DFT results

r2SCAN+rVV10 gives triclinic Rb(H₂S)(SH) (P-1) a hole mass along an axis tilted 18° from [111] of 2.3 m0, a hole mass along an axis tilted 12° from [1−1−1] of 7.1 m0 and a hole effective mass at 19° from the c axis of 7.9 m0.

DFT (r2SCAN) gives Gd2Re3Si5 (P4/mnc) a Si 3p orbital occupancy per atom of 2.7 and an occupied Si 3p band centre relative to EF of -4.04 eV.

DFT (r2SCAN) predicts that Zn2Ga10Sn (Fmmm) has a calculated band gap of 0.0 eV.

r2SCAN+rVV10 shifted to the HSE06 gap gives triclinic K₂TaI₂Br₄ (P-1) a real part of the refractive index at 589 nm with the electric field 43° off the a axis of 1.98, a n(589 nm) at 56° from the b axis of 2.04 and a principal refractive index at 589 nm (axis inclined 6° to c) of 2.14.

DFT (r2SCAN) predicts that hexagonal RaAl₂O₄ (P6₃22) has an Al 3p orbital occupancy per atom of 0.7, a normalized first moment of the occupied Al 3p projected density of states about the VBM of -2.90 eV, an O 2p orbital occupancy per atom of 5.3 and a normalized first moment of the occupied O 2p projected density of states about the VBM of -1.83 eV.

DFT (r2SCAN) predicts that monoclinic Ba₄AmRu₃O₁₂ (C2/m) has a volume per atom of 15 Å³/atom.

DFT (r2SCAN) predicts that cubic Ba₆CmO₈ (Fm-3m) has an O 2p orbital occupancy per atom of 5.2 and a normalized first moment of the occupied O 2p projected density of states about the VBM of -1.90 eV.

DFT (r2SCAN) predicts that orthorhombic Ni₂Rh (Cmcm) (remark: metallic, and in good metals electrons carry most of the heat) has a B/G of 2.14, a longitudinal sound velocity of 6.00 km s⁻¹, a shear sound velocity of 3.22 km s⁻¹, a mean sound speed of 3.59 km s⁻¹, a characteristic Debye temperature Θ of 469 K and a κ_min of 1.3 W/(m K).

DFT (r2SCAN) predicts that Ni3Zn7 (C2/m) has a ⟨q_Bader⟩(Ni) of -0.29 e and a ⟨q_Bader⟩(Zn) of 0.12 e.

DFT (r2SCAN) gives rhombohedral Co₃Se₈ (R-3) a stiffness matrix element C11 of 142 GPa, a stiffness matrix element C12 of 52.7 GPa, a stiffness matrix element C13 of 45.9 GPa, a stiffness matrix element C33 of 160 GPa, a stiffness matrix element C44 of 66.1 GPa and a stiffness matrix element C14 of 3.8 GPa.

DFT (r2SCAN) predicts that tetragonal Sr₄Au₇Sn₉ (P-4m2) has a volume per atom of 26 Å³/atom.

DFT (r2SCAN) gives tetragonal WPt₂ (I4/mmm) an abs. cross section per particle volume (small sphere in water, 400–700 nm) of 13 μm²/μm³ and an abs. cross section per particle volume (small sphere in water, 700–1350 nm) of 2.8 μm²/μm³.

DFT (r2SCAN) gives hexagonal CaYPd₄Ge₂ (P-6m2) a stiffness matrix element C11 of 179 GPa, a stiffness matrix element C12 of 95.4 GPa, a stiffness matrix element C13 of 56.2 GPa, a stiffness matrix element C33 of 107 GPa and a stiffness matrix element C44 of 36.5 GPa.

r2SCAN+U predicts that monoclinic Ag₅Co₂F₁₂ (C2/m) has a largest on-site spin moment (sphere-integrated) of 3.02 Bohr magnetons.

hybrid DFT (HSE06) gives RbLi2Be2H7 (Pnma) a calculated minimum direct band gap of 5.78 eV and a calculated SOC-corrected band gap of 5.37 eV.

r2SCAN+rVV10 gives tetragonal Ta₅Te₂ (I4/mmm) (remark: metallic, and in good metals electrons carry most of the heat) a B/G of 2.19, a longitudinal sound velocity of 3.06 km s⁻¹, a shear sound velocity of 1.63 km s⁻¹, a mean sound speed of 1.82 km s⁻¹, a characteristic Debye temperature Θ of 196 K and a κ_min of 0.46 W/(m K).

DFT (r2SCAN) predicts that tetragonal CaLaAg₂ (P4/mmm) has an interband ε2 at 0.5 eV of 48, an interband ε2 at 0.75 eV of 43, an interband ε2 at 1 eV of 28, an interband ε2 at 1.25 eV of 19, an interband ε2 at 1.5 eV of 13 and an interband ε2 at 2 eV of 8.6.

r2SCAN+rVV10 shifted to the HSE06 gap gives Tl2Sr(TeO3)2 (C2/m) a calculated excess of the optical onset over the energy gap of 0.54 eV, an optical absorption edge at 10 μm⁻¹ (direct transitions only) of 4.01 eV, an absorption coefficient at 589 nm from direct transitions of 0.00 per μm and a limiting efficiency of a 0.5-micrometre-thick solar cell based on the direct absorption spectrum of 4.0 %.

DFT (r2SCAN) predicts that orthorhombic Nd₂SiO₄Se (Pbcm) has an average atomic basin volume of neodymium from Bader analysis of 16.9 Å3, an average atomic basin volume of silicon from Bader analysis of 2.8 Å3, an average atomic basin volume of oxygen from Bader analysis of 13.7 Å3 and an average atomic basin volume of selenium from Bader analysis of 32.2 Å3.

r2SCAN shifted to the HSE06 gap predicts that monoclinic ZnCrPa₂O₈ (C2/m) has a refractive index in the long-wavelength limit of 2.27, a high-frequency dielectric constant ε∞ of 5.16, a refractive index n (λ = 589 nm) of 2.39, a birefringence in the long-wavelength limit of 0.072, a birefringence (λ = 589 nm) of 0.155 and an optical absorption edge at 1 μm⁻¹ (direct transitions only) of 2.37 eV.

DFT (r2SCAN) predicts that tetragonal Mg₄HfPd₁₅ (P4/mmm) has a volume per atom of 15 Å³/atom.

DFT (r2SCAN) predicts that MgTi5Pd6 (Immm) has a volume per atom of 16 Å³/atom.

DFT (r2SCAN) predicts that monoclinic Ca₈Cu₂In (C2/m) has an average atomic basin volume of calcium from Bader analysis of 20.2 Å3, an average atomic basin volume of copper from Bader analysis of 58.4 Å3 and an average atomic basin volume of indium from Bader analysis of 72.4 Å3.

DFT (r2SCAN) predicts that Ba5Si2Sb (I4/mcm) has an incompressibility of 28 GPa.

r2SCAN+rVV10 gives hexagonal Y₆TiBi₂ (P-62m) a stiffness matrix element C11 of 101 GPa, a stiffness matrix element C12 of 37.4 GPa, a stiffness matrix element C13 of 39.2 GPa, a stiffness matrix element C33 of 72.9 GPa and a stiffness matrix element C44 of 43.0 GPa.

r2SCAN+rVV10 predicts that tetragonal AgPbOBr (P4/nmm) has an average atomic basin volume of silver from Bader analysis of 21.3 Å3, an average atomic basin volume of lead from Bader analysis of 32.4 Å3, an average atomic basin volume of oxygen from Bader analysis of 14.1 Å3 and an average atomic basin volume of bromine from Bader analysis of 32.6 Å3.

DFT (r2SCAN) predicts that tetragonal RhPtIn₄ (P4/mmm) has a calculated band gap of 0.0 eV.

DFT (r2SCAN) predicts that tetragonal NbPd₂Pt (I4/mmm) has a CIELAB lightness L* of 80, a CIELAB a* of 2, a CIELAB b* of -6 and a C*ab of 7.

DFT (r2SCAN) predicts that Nb6Si5 (Ibam) has a Nb 4d orbital occupancy per atom of 4.4, an occupied Nb 4d band centre relative to EF of -2.75 eV, a Si 3p orbital occupancy per atom of 2.7 and an occupied Si 3p band centre relative to EF of -3.80 eV.

r2SCAN+rVV10 gives cubic Rb₃TeF (Pm-3m) a formation enthalpy of -1.9 eV atom⁻¹.

DFT (r2SCAN) predicts that tetragonal SrLaPd₅Ge₂ (P4/mmm) has an average atomic basin volume of strontium from Bader analysis of 15.9 Å3, an average atomic basin volume of lanthanum from Bader analysis of 21.2 Å3, an average atomic basin volume of palladium from Bader analysis of 20.5 Å3 and an average atomic basin volume of germanium from Bader analysis of 17.1 Å3.

DFT (r2SCAN) gives cubic CeOs₄As₁₂ (Im-3) (remark: metallic, and in good metals electrons carry most of the heat) a B/G of 1.48, a longitudinal sound velocity of 5.38 km s⁻¹, a shear sound velocity of 3.20 km s⁻¹, a mean sound speed of 3.55 km s⁻¹, a characteristic Debye temperature Θ of 400 K and a κ_min of 0.94 W/(m K).